According to r2SCAN+rVV10, AgCl₅CsLa (C2/c, #15) has a ΔE_hull of 94 meV/atom, an atomisation energy per atom of 3.96 eV per atom and a crystallographic density Dx of 3.44 g/cm³.
According to r2SCAN meta-GGA, NbMnIrGa (F-43m) has a volume of 15.0 Å³/atom.
At the r2SCAN meta-GGA level, Pt₅TaZn₄ (P4/mmm, #123) shows a density of states at the Fermi level of 0.29 per eV per atom.
According to r2SCAN+U+rVV10, Cl₁₅FePa₆ (I4/mmm, #139) has an E_form of -1.78 eV per atom.
At the HSE06 hybrid DFT level, CH₄LiO₃P (P2₁/c, #14) shows a calculated bandgap energy of 7.59 eV.
At the r2SCAN+rVV10 level, AlAs₂CsZn (Cmme, #67) shows an a-axis hole mass mh,a of 0.32 mₑ, a hole effective mass along c of 2.2 mₑ and a hole eff. mass (b direction) of 3.8 mₑ.
At the r2SCAN+rVV10 level, BiGaSe (P3m1, #156) shows an E_form of -0.38 eV per atom.
According to r2SCAN+U shifted to the HSE06 gap, MgO₁₀V₅ (P1, #1) has a n(0) of 2.52, an electronic dielectric constant of 6.35, a refractive index at 589 nm of 3.01, a static electronic birefringence of 0.564, a birefringence Δn at 589 nm of 1.679 and a direct absorption onset at α = 1 μm⁻¹ of 1.88 eV.